First-principles data

Task: estimate the DFT-r2SCAN result for an O vacancy complexed with added hydrogen near the interface of a GeO2 film with its Ge(001) substrate (0.4 Å deep in a-GeO2, measured from interface 1) (remark: one site in one model; a metastable level in HSE06; the passivant doesn't stay bonded at the defect; the same calculation in HSE06 missed its lab check).
Answer: defect level (+1/0) above E_V of germanium 0.21 eV

Q: What does DFT-HSE06 give for a missing Ge atom close to the SiO2/Ge(001) heterointerface (0.8 Å into the Ge from interface 1, at a site bonded to 2 Ge + 2 O) (remark: one site in one model; includes a wider rearrangement of the stack; the carrier is trapped on other atoms nearby; not converged with the cell's size; this method missed its lab check)?
A: The defect level (0/-1) above E_V of germanium is 0.30 eV, the trap level depth E_c − E_t for the 0/-1 transition, relative to E_c of germanium is 0.36 eV, the 0/-1 CTL referenced to the VBM of amorphous SiO2 is 3.69 eV and the conduction band minimum of amorphous SiO2 minus the (0/-1) charge transition level is 3.78 eV.